DFT results

NaLi2MoO4 (I-42m) by PET-OMat-S (machine-learned potential) (remark: doubtful: it relaxed to a cell whose proportions differ from the given one's by over 8%) → cell volume per atom 12.6 Å³ per atom
Nd3FeSn (Pm-3m) by PBEsol+SOC (remark: doubtful) → net magnetic moment μ 1.89 Bohr magnetons per atom
Ag7Ga2 (P-3m1) by HSE06 → density of states within about 0.2 eV of the Fermi energy 0.227 states/eV per atom
ordered CoGa0.75Al0.25 (R-3m) by HSE06 → formation energy from the elements -0.17 eV atom⁻¹